Within PBE+D3(BJ), 1T-VS₂ in P-3m1 is found to have a N(E) within ~0.4 eV of E_F of 0.603 states/eV per atom.
Co₄NiSi₁₀ in C2/m was studied in DFT-r2SCAN, where its N(E) within ~0.4 eV of E_F equals 0.262 states/eV per atom.
ZrTiNi8As4 in Cmmm was studied in DFT (LDA), where its N(E) within ~0.4 eV of E_F equals 0.758 states/eV per atom.
PdAu₃ in I4/mmm was studied in DFT-PBEsol, where its N(E) within ~0.4 eV of E_F equals 0.328 states/eV per atom.
Within DFT-PBEsol, As incorporated on the Ge sublattice in Cr3Si-type V₃Ge (25% As) (remark: doubtful) is found to have a N(E) within ~0.4 eV of E_F of 1.021 states/eV per atom.
Fe incorporated on the Sn sublattice in SnPtSe₄ in P-3m1 (1 in 4) was studied in rev-vdW-DF2 (remark: doubtful), where its N(E) within ~0.4 eV of E_F equals 0.315 states/eV per atom.
Within DFT (LDA), N incorporated on the C sublattice (next to 6 Zr) in ordered Hf₀.₆Zr₀.₄C in R-3m (20% N) is found to have a N(E) within ~0.4 eV of E_F of 0.168 states/eV per atom.
Si incorporated on the B sublattice (next to 3 As and 1 Sb) in GaB₂AsSb₂ in P3m1 (1 in 8) was studied in DFT (LDA), where its N(E) within ~0.4 eV of E_F equals 0.193 states/eV per atom.
Within DFT-PBE, LuFeAlO₄ in Cm (remark: doubtful) is found to have a N(E) within ~0.4 eV of E_F of 0.398 states/eV per atom and a spin polarization ratio near the Fermi energy of -99.87 %.
Within DFT-PBEsol, SrHfBi₆ in P4/mmm is found to have a N(E) within ~0.4 eV of E_F of 0.594 states/eV per atom.
IrAl in P3m1 (under -3% of biaxial strain in the (0001) plane) was studied in DFT-PBEsol, where its N(E) within ~0.4 eV of E_F equals 0.547 states/eV per atom.
Within DFT-PBEsol, TiV₃Pd₄Si₄ in Pm is found to have a N(E) within ~0.4 eV of E_F of 0.713 states/eV per atom, a spin polarization ratio near the Fermi energy of 20.49 % and a largest atomic spin magnetic moment of 0.792 μB.
Within DFT-PBE, a neutral vacancy on the W sublattice in NbWCN in Pmm2 (32-atom cell) is found to have a N(E) within ~0.4 eV of E_F of 0.283 states/eV per atom.
Within vdW-DF-C09, Ag substituting for Li (site 1 of 2) in Li6CuAl in P-6m2 (8.33% Ag) is found to have a N(E) within ~0.4 eV of E_F of 0.363 states/eV per atom.
HfZrTi₄N₆ in Pm was studied in DFT-PBE, where its N(E) within ~0.4 eV of E_F equals 0.402 states/eV per atom.
Within DFT-PBE, TaW₂MoP₄ in Pmm2 is found to have a N(E) within ~0.4 eV of E_F of 0.406 states/eV per atom.
As incorporated on the S sublattice in InTaS₂Se₂ in P2₁/c (6.25% As) was studied in DFT-r2SCAN (remark: doubtful: the average over energy may be far from the value at the Fermi level itself, and can even change the other way), where its N(E) within ~0.4 eV of E_F equals 0.242 states/eV per atom.
Within DFT-PBE, Sb substituting for Ge (site 4 of 4) in W5Ge4Si6 in P1 (1 in 8) is found to have a N(E) within ~0.4 eV of E_F of 0.200 states/eV per atom.
Within DFT-PBEsol, Sn incorporated on the Si sublattice (8-fold site) in CsEuSi₄ in Pmmm (1 in 16) is found to have a N(E) within ~0.4 eV of E_F of 1.410 states/eV per atom, a spin polarization ratio near the Fermi energy of 75.68 %, a total spin moment per cell of 27.45 μB and a largest atomic spin magnetic moment of 6.638 μB.
N incorporated on the C sublattice (site 4 of 8) in Mo₃Si₅C₈ in P3m1 (4.17% N) was studied in DFT (LDA), where its N(E) within ~0.4 eV of E_F equals 0.398 states/eV per atom.
Within DFT-PBE, Al substituting for Ni in RuNi in R-3m (1 in 16) is found to have a N(E) within ~0.4 eV of E_F of 1.429 states/eV per atom.
Neutral Al on the Ga site (site 4 of 5) in ordered Ga₂.₅Al₀.₅N₂P in P3m1 (36-atom cell) was studied in DFT-PBE, where its N(E) within ~0.4 eV of E_F equals 0.066 states/eV per atom.
Within DFT-r2SCAN, NiAl in R-3m is found to have a N(E) within ~0.4 eV of E_F of 0.431 states/eV per atom.
Within DFT-r2SCAN, Ti₂CoNiSi₂ in P2₁/m is found to have a N(E) within ~0.4 eV of E_F of 0.651 states/eV per atom.